Computed values

formula & space group & case & theory & result \\
\hline
Ga4BAs5 & R3m & -0.5% uniaxial strain along [11-20] & PBE0 & calculated band gap Eg 1.29 eV \\
Au3Sc2Ca & P4/mmm & - & GGA-PBEsol & minimum optical phonon frequency ω_min at the Γ point (imaginary modes negative) 49.84 cm⁻¹ \\